First-principles data

Compound & Symmetry & System & Functional & Result \\
\hline
Al2Se3 & Imm2 & (110) surface, 7.3 Å film & HSE03 & EA 3.58 eV \\
Sr4S3 & R-3m, No. 166 & (10-11) surface plane, t_film = 7.3 Å & PBEsol & work function φ 3.30 eV \\